DFT results

Ge4SSe2Te (Pm, monoclinic), Pm order with 22% unlike pairs; rVV10; energy per atom referenced to the Pm-ordered phase with 44% unlike pairs -1.340 meV/atom